Calculated properties

We ran PBEsol on Sc3GeSe2 (Immm) and found that its density of states within about 0.2 eV of the Fermi energy is 0.329 states/eV per atom, its isotropic shear modulus μ (Hill approximation) is 55.48 GPa, its modulus of elasticity (Hill average) is 137.1 GPa, its Poisson's ratio (Voigt–Reuss–Hill average) is 0.235, its vL (polycrystal) is 5.614 km s⁻¹ and its polycrystalline shear wave velocity is 3.303 km s⁻¹.
We ran optB86b-vdW on ScTiAl6 (P-6m2) and found that its density of states within about 0.2 eV of the Fermi energy is 0.440 states/eV per atom.
When MgPdAu6 (I4/mmm) is calculated with PBEsol, the density of states within about 0.2 eV of the Fermi energy is 0.309 states/eV per atom, the isotropic shear modulus μ (Hill approximation) is 31.85 GPa, the modulus of elasticity (Hill average) is 89.53 GPa, the elastic constant C11 is 189.8 GPa, the elastic constant C12 is 149.4 GPa and the elastic constant C13 is 140.6 GPa.
We ran r²SCAN+D3(BJ) on TiPtS2Se2 (P-3m1) and found that its density of states within about 0.2 eV of the Fermi energy is 0.138 states/eV per atom.
When InAl3P3Bi (P3m1) (under 3 GPa pressure) is calculated with LDA, the density of states within about 0.2 eV of the Fermi energy is 0.115 states/eV per atom.
We ran PBEsol on MoAlB4 (P6/mmm) and found that its density of states within about 0.2 eV of the Fermi energy is 0.378 states/eV per atom, its isotropic shear modulus μ (Hill approximation) is 143.7 GPa, its modulus of elasticity (Hill average) is 359.5 GPa, its elastic constant C11 is 587.0 GPa, its elastic constant C12 is 162.7 GPa and its elastic constant C13 is 68.05 GPa.
We ran rSCAN on ZrIrRhIn (I-4m2) and found that its density of states within about 0.2 eV of the Fermi energy is 0.260 states/eV per atom and its average electron speed at the Fermi level is 7.333 10⁵ m/s.
When AgAl3 (Pmmm) (at the lattice parameters of NiAl3) is calculated with HSE06, the density of states within about 0.2 eV of the Fermi energy is 0.251 states/eV per atom and the average electron speed at the Fermi level is 13.74 10⁵ m/s.
We ran r²SCAN+rVV10 on Y3Au2CuAl3 (P-62m) and found that its density of states within about 0.2 eV of the Fermi energy is 0.415 states/eV per atom.
We ran WC on MnFeNiGa (F-43m) (under 5 GPa pressure) and found that its density of states within about 0.2 eV of the Fermi energy is 0.614 states/eV per atom, its average electron speed at the Fermi level is 1.633 10⁵ m/s, its spin polarisation of the electronic states near the Fermi level is 84.18 % and its largest on-site spin moment is 2.659 μB.
When orthorhombic nickel germanide (Pnma) ((010) biaxial strain, ε = -0.8%) is calculated with mBEEF, the density of states within about 0.2 eV of the Fermi energy is 0.298 states/eV per atom.
We ran PBEsol+D3(BJ)+SOC on Ba2SrIn (P4mm) and found that its density of states within about 0.2 eV of the Fermi energy is 1.215 states/eV per atom and its average electron speed at the Fermi level is 2.579 10⁵ m/s.